First-principles data

With r2SCAN, we obtain for the Ca-H pair (Ca_Y–H_i) in cubic yttrium(III) oxide (Ia-3) (charge 0, on the Y site with 6 O at 2.28 Å) a net Bader charge of one yttrium atom located 3.1 Å from the centre of the defect of 2.19 e, a net Bader charge of one yttrium atom located 3.2 Å from the centre of the defect of 2.18 e, an avg. Bader charge (2 Y sites, 3.4 Å from defect center) of 2.20 e, an avg. Bader charge (2 O sites, 3.5 Å from defect center) of -1.46 e, a net Bader charge of one yttrium atom located 4.1 Å from the centre of the defect of 2.19 e and a net Bader charge of one yttrium atom located 4.2 Å from the centre of the defect of 2.21 e.

With r2SCAN, we obtain for Y migration by the vacancy mechanism in Mo2C (Pbcn) (on Mo's site, paired with a vacancy of Mo, axes a < c < b) a Bader charge on Y in the most stable configuration of 1.67 e, a magnetic moment of the yttrium atom in the minimum-energy configuration of 0 μ_B, a relaxation volume in the lowest-energy state of 0.0 Å^3, a shortest Y–C interatomic distance in the most stable configuration of 2.57 Å and a shortest Y–Mo interatomic distance in the most stable configuration of 2.77 Å.

With r2SCAN, we obtain for Al on Zr's site next to Y on Zr's site in monoclinic ZrO2 (P21/c) (charge -2, atom: Y with 7 O at 2.17 to 2.43 Å, part of the defect) an Y Bader charge q (ground state) of 2.23 e.